Simulation summary

Calculations on the band of the O-H stretch of hydrogen-bonded OH bonded to Hf (one mode per cell) at the reacting site before the step O-H* + MoO2Cl2 → O-MoO2Cl* + HCl on HfO₂ (amorphous, surface OH: 6.7 nm⁻²) (A_cell = 1.2 nm²) with r2SCAN+rVV10 (remark: not checked against measurements; one small patch, and a learned potential made the glass) yield an infrared intensity (per cell, field normal to the surface) of 35 km/mol.
Calculations on a vanadium atom occupying an indium lattice site in InAs (neutral defect with 2 unpaired electrons) with DFT-PBEsol (remark: the host's gap nearly or wholly closes in this functional) yield a stretching force constant between V and As (the 4 nearest As) of 5.9 eV/Å².
Calculations on Ti on Ga's site in β-Ga2O3 (C2/m) (charge 0, spin 1/2, on the Ga site with 6 O at a mean 2.00 Å, about Cs symmetry, nucleus: Ga with 6 O at 1.93 to 2.07 Å, 3.07 Å from the atom with the most spin, mean of 2 alike) with DFT-HSE06 (remark: the sign means little, as η is near 1) yield a quadrupole coupling eQVzz/h of ⁶⁹Ga of -7.13 MHz and a field-gradient asymmetry η of 0.97.
With PW6B95-D3(BJ)//ωB97X-D3(BJ), we obtain for the gas-phase formation of Rh(CH₃)(CO)₂ and In(CH₂CHCH₂)(CH₃)₂ from Rh(CH₂CHCH₂)(CO)₂ and In(CH₃)₃ via ligand exchange (remark: not checked against measurements) a reaction enthalpy at 298 K of 157.7 kJ/mol.
Calculations on SiH₃N(CH₃)₂ adsorption on NiSi(111) terminated by both Ni and Si, bearing 1.9 preadsorbed ethylcyclopentadienyl ligands per nm² (lateral cell area: 1.54 nm²) with optB88-vdW//rev-vdW-DF2 (remark: the same calculation in rev-vdW-DF2 missed its lab check on clean surfaces) yield an adsorption energy (negative if bound) of -0.86 eV.
With RPBE//rev-vdW-DF2, we obtain for CH₂C(CH)CH₂* → CH₂C(C)CH₂* + H* on the Al-terminated NiAl(100) surface (remark: an H atom lies under the surface at this top, so a lower path may exist; a much lower path may exist) an activation barrier from the adsorbed reactant of 1.87 eV.
With r2SCAN + T-matrix and Boltzmann transport, we obtain for the point defect Mnᵢ in α-Al₂O₃ (charge state +3, 2 unpaired electrons, free-carrier scattering neglected, directionally averaged) (remark: this method missed its lab check on dopants that give free carriers; the defect's scattering is probably a little low; leaves out scattering by the defect's spin or reorientation) a lattice thermal conductivity at 300 K (1e17 defects/cm³) of 39.5 W/(m K), a lattice thermal conductivity at 300 K (1e18 defects/cm³) of 39.3 W/(m K), a lattice thermal conductivity at 300 K (1e19 defects/cm³) of 37.7 W/(m K), a lattice thermal conductivity at 300 K (1e20 defects/cm³) of 28.5 W/(m K) and a lattice thermal conductivity at 300 K (1e21 defects/cm³) of 14.0 W/(m K).
Calculations on an ordered monolayer of the alcohol C12H26O (R-OH → RO* + ½ H2, R = dodecyl) on bare Cu(100) (3.94 molecules per nm², 1 per cell) with rev-vdW-DF2 (remark: this kind of calculation missed its lab check; such changes were mostly too negative) yield a change in work function on coating of -0.67 eV.
With RPBE on r2SCAN+rVV10 geometries, we obtain for a polar Pca2_1 Hf₀.₅Zr₀.₅O₂(001) slab between the N faces of two TiN(111) electrodes shorted together (8 cation planes thick, ordered alloy, rock-salt TiN strained to fit the film, abrupt single-domain model, polarization counted from cubic fluorite, with 1/2 O added for each outermost cation at its top interface) (remark: not checked against measurements; an electrode reconstructed) a difference between the polarities in the two interfaces' mean electron barrier (polarized up minus down) of -1.25 eV and an energy difference between the polarities (polarized up minus down) of 0.12 J/m².
Calculations on the gas-phase dissociative electron attachment e⁻ + VPhCl3 → VCl3 + Ph⁻ with r2SCAN-D4//ωB97X-D3(BJ) (remark: not checked against measurements) yield a thermochemical threshold energy at 0 K of 1.52 eV.
Calculations on intact adsorbed NbCl5 on silylated SiO₂ (α-cristobalite, (101) face) with 2.4 –OSi(CH₃)₃ and 2.4 residual OH per nm² (surface coverage 0.61 nm⁻²) with r2SCAN on r2SCAN+rVV10 geometries (remark: one of several forms of this termination) yield a shift of the vacuum level by the adsorbate (relative to the adsorbate-free surface) of 0.36 eV.
With r2SCAN+rVV10, we obtain for the reaction Si-C + HCl → Si-Cl + H-C of one molecule with one Si-C bond in a-SiCN:H with 21 at.% H (modeled as Si₄₆N₃₂C₂₆H₂₈) (at one 1.92 Å bond picked as typical, with the attacked Si bonded to 1 H, 1 N and 2 C, and the leaving C to 4 Si at angles of 97°, 111° and 119° to the bond, before the molecule comes) (remark: the glass is a bond-switching model) a Bader charge of the attacked Si of 2.80 e and a Bader charge of the leaving C of -2.66 e.
Calculations on the reaction Sr-O + HF → Sr-F + H-O of one molecule with one Sr-O bond in non-crystalline SrTiO₃ (one 2.65-Å bond chosen as typical, the Sr under attack bonded to 7 O, the departing O to 1 Ti and 3 Sr at 101°, 116° and 125° to that bond, in the reacted structure) with r2SCAN+rVV10 (remark: a learned potential made the glass; other bonds change too; the molecule falls apart with no barrier) yield a Bader charge of the attacked Sr of 1.65 e, a Bader charge of the leaving O of -1.35 e, a Bader charge of the molecule's F of -0.85 e and a Bader charge of the transferred H of 0.64 e.
With HSE06 on r2SCAN geometries, we obtain for the V_P defect at the 90° Shockley partial with In core in cubic InP (F-43m) (Burgers vector 1/6⟨112⟩, line along ⟨110⟩, glide plane (111), core structure: glide set, with the double-period reconstruction, one defect per 16.7 Å of line) (remark: not checked against measurements; includes the potential of a charged line, which depends on the cell) a transition level above the bulk valence band (+1/0, at the core) of 1.30 eV.
With PBE0-D3(BJ)//ωB97X-D3(BJ), we obtain for the gas-phase formation of BBr₂Cl and SiBrCl₃ from BBr₃ and SiCl₄ via ligand exchange (remark: not checked against measurements) a reaction enthalpy at 298 K of -4.9 kJ/mol.
Calculations on an O atom (bonded to 4 Zr at 2.11 to 2.36 Å; 2.2 Å from the defect's centre; 5.9 Å into the amorphous ZrO2 from the interface) at an O vacancy (charge +1; spin moment 1 μB; 5.6 Å into the amorphous ZrO2 from the interface) in a stack of a-ZrO₂/a-Al₂O₃ stack with PBEsol ΔSCF on HSE06 geometries (remark: atoms' shifts narrowly missed their lab check; one small model of the interface; the mean of any spin-split line; includes a wider rearrangement of the stack) yield a core-level O 1s binding-energy shift (relative to the same atom without the defect) of 0.11 eV.